Simulation summary

formula  space group  system  method  remark  result
monoclinic HfO2  P21/c  Ba on Hf's site next to interstitial Cu, charge -1, atom: O with 2 Hf at 1.99 to 2.11 Å, 1 Cu at 2.04 Å and 1 Ba at 2.46 Å, 2.0 Å from the defect  PBEsol ΔSCF on r2SCAN geometries  such values missed their lab check  oxygen 1s core-electron binding energy minus its value at the same site in the defect-free lattice -0.41 eV; O 1s core-level binding energy shift relative to the average over O sites in the perfect crystal -0.65 eV
amorphous multicomponent oxide with In, Ga and Zn cations in a mole ratio of 1:3:6  -  O atom (of a hydroxyl; neighbours Zn at 1.98 Å (which has 4 O), Zn at 2.05 Å (4 O), Zn at 2.08 Å (4 O); H at 0.997 Å; 1.0 Å from the defect) at interstitial H (charge +1; as a hydroxyl; nearest metals Zn at 2.4 Å, Zn at 2.4 Å, Zn at 2.5 Å, Ga at 2.6 Å and Zn at 2.6 Å)  HSE06 ΔSCF on r2SCAN geometries  a learned potential made the glass; without the cell's charged background, about 0.2 eV higher per unit of positive charge  ΔE_B(O 1s) with respect to the pristine-film O average 1.17 eV